Mo(N(CH3)2)4 adsorbed on Mo(321) precovered with 10.8 NH per nm², lateral cell area: 1.67 nm² by rev-vdW-DF2 -> maximum Mo-N bond length within the adsorbate 1.95 angstrom, r(C–N) within the adsorbate 1.46 angstrom